Simulation summary

compound, case, method, magnetic moment within the SiCl's atomic spheres (at 126.62 fs) [μB], magnetic moment within the SiCl's atomic spheres (at 170.62 fs) [μB], magnetic moment within the SiCl's atomic spheres (at 234.42 fs) [μB]
clean Si(100)-p(2×2) (buckled dimers) + 0.8 HCl/nm², "recoil ejection of SiCl from the surface, recoil: 9.184 eV to whole SiCl, direction: outward normal, Si-Si bonds to surface: 3, depth of group's Si below highest atom: 1.94 Å, cell: 1.18 nm², temperature: 0 K, one trajectory", r2SCAN molecular dynamics, 0.20, 0.26, 0.29